First-principles data

## RbCo2Se2 [I4/mmm], (101) surface, 7.4 Å film
GGA-PBEsol results
density of states within about 0.2 eV of the Fermi level: 0.820 states/eV per atom
largest spin moment on one atom: 0.000 μB

## CrLiO4Rb [P31c], substitutional chlorine on the oxygen site (Cl_{O}) (5-fold site), 1 in every 24 substituted
SCAN+rVV10 results
net spin moment of the cell: 1 μB
largest spin moment on one atom: 0.922 μB

## CaPd4P2 [P42/mnm]
MACE-MPA-0 (machine-learned potential) results
volume: 16 Å³/atom

## CsTlCu2Cl4 [I222], (100) surface, 14.7 Å film
GGA-PBEsol results
ionization potential: 5.6 eV

## Hf2PtS4Se2 [P3m1], neutral antisite selenium on the sulfur sublattice (Se_{S}) (site 1 of 4), 36-atom simulation cell, with respect to the elemental phases
r²SCAN+D3(BJ) results
formation energy: 0.5 eV

## ilmenite nickel titanate, substitutional phosphorus on the titanium site (P_{Ti}), 1 in every 8 substituted
r²SCAN+rVV10 results
remark: not the ground state
net spin moment of the cell: 15 μB
largest spin moment on one atom: 1.639 μB

## ordered Ge1.75Si1.25C [P1]
LDA results
density of states within about 0.4 eV of the Fermi level: 0.152 states/eV per atom

## ordered In0.2Al0.8Sb [I-4]
GGA-PBEsol results
lowest optical phonon at the zone centre (negative if imaginary): 62.86 cm⁻¹

## Ta6CoSn2 [P31m], neutral Ta-on-Sn antisite, 27-atom cell, from the pure elements
SG4 results
remark: doubtful: it includes the strain energy of another functional's geometry
formation energy: 1.5 eV

## AuBa2P(11-20) [R-3m], 18.5 Å thick film
r²SCAN results
electron affinity: 2.6 eV

## kesterite-type CZTS, substitutional chromium on the zinc site (Cr_{Zn}), 1 in every 4 substituted
r²SCAN+rVV10 results
calculated gap between filled and empty levels: 0.000 eV

## Ag3Al4 [R3]
HSE results
density of states within about 0.4 eV of the Fermi level: 0.280 states/eV per atom

## AlKO4Si [I-4]
HSE results
calculated widest gap near the Fermi level: 6.463 eV
calculated gap between filled and empty levels: 6.463 eV

## AuBi2Pd3Sb6 [R-3]
r²SCAN+SOC results
calculated band gap: 0.0 eV

## Ag3Al4Co2Cu [Amm2]
EAM (force field) results
elastic Debye temperature: 326.0 K

## CaK2S4Sn2 [C2/m], neutral sulfur vacancy (V_{S}) (5-fold site), 27-atom simulation cell, with respect to the elemental phases
r²SCAN results
formation energy: 2.9 eV

## La5Sn2Ge [Pbam]
PET-OMat-S (machine-learned potential) results
remark: without LO-TO splitting
highest zone-center phonon: 165 cm-1

## Al3CuNb2 [P63/mmc]
revTPSS results
calculated band gap: 0.0 eV

## Bi3SbSe3Te3 [Cm]
r²SCAN+D3(BJ) results
lattice constant a: 7.348 Å
lattice constant b: 4.241 Å
lattice constant c: 20.22 Å

## YCuAs2 [C2/m], neutral Cu-on-Y antisite, 32-atom cell, from the pure elements
r²SCAN results
formation energy: 5.0 eV

## Mg3Sr4 [Cmmm], substitutional lithium on the magnesium site (Li_{Mg}), 1 in every 12 substituted
r²SCAN results
substitution energy: 0.1 eV

## CoTeS [P3m1]
r²SCAN+rVV10 results
lattice constant a: 3.472 Å
lattice constant c: 5.399 Å
density: 6.439 g/cm³
mean distance to the nearest neighbour: 2.342 Å
mean spacing of the layers: 5.399 Å

## CdCsN3O6 [R3], neutral nitrogen interstitial (N_{i}), 33-atom simulation cell, with respect to the elemental phases
r²SCAN results
formation energy: 2.5 eV

## CoPdZr4(110) [P4/mcc], 9.1 Å thick film
HSE results
remark: doubtful: it includes the strain energy of another functional's geometry
surface energy: 1.5 J/m2

## ordered Ti2Mo0.5W0.5P2 [P4/m]
r²SCAN-L results
calculated band gap: 0.0 eV

## Ag2Gd(001) [I4/mmm], 13.9 Å thick film
HSE results
density of states within about 0.2 eV of the Fermi level: 0.393 states/eV per atom
spin polarisation near the Fermi level: 36.09 %
largest spin moment on one atom: 7.238 μB

## ordered In1.5Ga1.5N2As [P3m1]
r²SCAN results
density of states within about 0.4 eV of the Fermi level: 0.121 states/eV per atom

## TiZn3Zr2(101) [P4/mmm], 6.1 Å thick film
vdW-DF3-opt1 results
work function: 4.0 eV

## CrK3O8 [I-42m], neutral lithium interstitial (Li_{i}), supercell of 24 atoms
HSE results
calculated widest gap near the Fermi level: 2.851 eV
calculated gap between filled and empty levels: 2.851 eV
net spin moment of the cell: 3 μB
largest spin moment on one atom: 2.120 μB

## SrAgVTe3 [P21/m], (010) surface, 6.3 Å film
GGA-PBEsol results
mean distance to the nearest neighbour: 2.695 Å
distance between the film's outermost nuclei: 5.297 Å
shortest distance between two atoms: 2.329 Å

## Al3MnNi2 [P4/mmm], substitutional mercury on the aluminum site (Hg_{Al}) (13-fold site), 1 in every 12 substituted
HSE results
remark: doubtful: the cells may be in different spin or electronic states, so their differences needn't come from the stated change
density of states within about 0.4 eV of the Fermi level: 0.290 states/eV per atom
spin polarisation near the Fermi level: -4.58 %
net spin moment of the cell: 15.37 μB
largest spin moment on one atom: 4.195 μB

## FeGa12Y4 [Im-3m], neutral yttrium interstitial (Y_{i}), supercell of 34 atoms
PBEsol+DMFT results
largest lasting moment of a d shell in the paramagnet: 0.644 μB
largest instantaneous moment of a d shell: 1.827 μB